Computed values

| Formula | Case | Functional | Remark | Quadrupole coupling C_Q of ¹⁷O [MHz] |
|---|---|---|---|---|
| a-InGaZnO4 cooled at a rate of 3 × 10¹² K/s | O atom (bonded to 1 In and 2 Ga at 1.83 to 2.14 Å), pristine structure from quench run 7 | LAK on r2SCAN geometries | such values missed their lab check; a learned potential made the glass | 5.26 |